DFT results

DFT-HSE06 run on hexagonal CHf₂Si (112̄0) (P6₃/mmc, no. 194), slab thickness = 8.1 Å (remark: doubtful: it includes the strain energy of another functional's geometry) finished: specific surface energy = 2.35 J m-2
DFT-r2SCAN run on orthorhombic GeSi₅ (C222, no. 21), V_Si× (site 1 of 7), Si-rich case, periodic cell with 48 atoms (remark: doubtful) finished: formation enthalpy = 3.94 eV
DFT-HSE06 run on rhombohedral Ni₂PtSi₃ (R3m, no. 160), Bi_Si (site 1 of 3), 1 of 12 replaced finished: substitution energy E_sub = 1.28 eV
HSEsol run on triclinic ReSeTe (P1̄, no. 2) finished: theoretical band gap = 1.17 eV
r²SCAN+D3(BJ) run on SbSe (C2/m), sheet, 1 layer finished: average distance from each atom to its closest neighbor = 2.657 Å, geometric thickness (center to center of the outermost atoms) = 3.918 Å, length of lattice vector a = 3.927 Å, lattice parameter b = 4.214 Å
vdW-DF-cx run on triclinic Mg₁₁PtSr (P1̄, no. 2), Sr_Mg× (next to 8 Mg and 2 Pt), simulation box of 26 atoms finished: DOS near EF (about ±0.4 eV) = 0.486 states/eV per atom
B1WC run on CsKMgPb (P21/m), Be substituting for Mg, 1 in 8 finished: theoretical largest eigenvalue gap in the neighborhood of the Fermi level = 0.697 eV, theoretical ε(lowest unoccupied) − ε(highest occupied) = 0.697 eV
DFT-HSE06 run on cubic hafnium vanadate (Pa3̄, no. 205), Re_V, 1 of 8 replaced finished: theoretical largest eigenvalue gap in the neighborhood of the Fermi level = 2.699 eV, theoretical ε(lowest unoccupied) − ε(highest occupied) = 1.245 eV, net spin magnetization integrated over the cell = 2 μB, highest spin moment of any atom = 0.794 μB
vdW-DF-cx run on tetragonal CuGaMg₂Se₄ (I4̄2m, no. 121), Cl_Se, 1 of 20 replaced (remark: doubtful: it includes the strain energy of another functional's geometry) finished: substitution energy E_sub = 0.29 eV
DFT-r2SCAN run on rhombohedral BFO (R3̄, no. 148), Sn_Bi, 1 of 8 replaced finished: net spin magnetization integrated over the cell = 1 μB, highest spin moment of any atom = 4.060 μB
rVV10 run on Hf2Ti2S5Se3 (Pm), Cl substituting for Se (site 1 of 3), 1 in 6 finished: substitution energy E_sub = -1.04 eV
DFT-PBEsol run on hexagonal Ag₃MgZn₃ (101̄0) (P6₃/m, no. 176), slab thickness = 13.0 Å finished: DOS near EF (about ±0.2 eV) = 0.298 states/eV per atom
DFT-PBEsol run on monoclinic yttrium oxyorthogermanate (C2/c, no. 15) finished: heat of formation = -2.99 eV per atom
DFT-HSE06 run on FeAl (Imma), (001) surface, 16.3 Å film (remark: doubtful: it includes the strain energy of another functional's geometry) finished: specific surface energy = 1.13 J m-2
DFT-PBEsol run on rhombohedral C₈Ta₅Ti₃ (R3m, no. 160), Si_C (site 8 of 8), with 4.17% silicon finished: DOS near EF (about ±0.4 eV) = 0.300 states/eV per atom
DFT (LDA) run on β-AuTi₃ (Pm3̄n, no. 223) finished: DOS near EF (about ±0.4 eV) = 1.147 states/eV per atom
r²SCAN+SOC run on orthorhombic Ag₃Cd₄Mg₂Y₃ (Imm2, no. 44) (remark: doubtful: it includes the strain energy of another functional's geometry) finished: ΔE_mix vs. F4̄3m Mg₂YAg and F4̄3m Cd₂YAg = 12.31 meV atom⁻¹
r²SCAN+SOC run on cubic MoTaTiW (F4̄3m, no. 216) finished: DOS near EF (about ±0.4 eV) = 1.153 states/eV per atom
DD-PBE0 run on monoclinic Al₅InN₈Sc₂ (Pm, no. 6) finished: theoretical largest eigenvalue gap in the neighborhood of the Fermi level = 4.415 eV, theoretical ε(lowest unoccupied) − ε(highest occupied) = 4.415 eV
rVV10 run on triclinic I₂PdSe₆ (P1̄, no. 2), atomically thin sheet, 2 layers thick finished: E_vac − E_VBM = 5.51 eV
SevenNet-0+D3(BJ) (machine-learned potential) run on orthorhombic BiLuO₃ (Pnma, no. 62) finished: heat of formation = -2.56 eV per atom
DFT-r2SCAN run on ZrGa2-type Al₂Ti, Fe_Al (site 3 of 3), 1 of 24 replaced finished: DOS near EF (about ±0.4 eV) = 0.493 states/eV per atom, spin polarisation near the Fermi level = -1.19 %, net spin magnetization integrated over the cell = 2.318 μB, highest spin moment of any atom = 2.566 μB
DFT-HSE06 run on rhombohedral BiO₃Sr (112̄0) (R3̄, no. 148), slab thickness = 12.2 Å finished: theoretical band gap = 2.22 eV
DFT-HSE06 run on tetragonal Cu₄PdY₅ (110) (P4/mmm, no. 123), slab thickness = 4.9 Å finished: theoretical band gap = 0.00 eV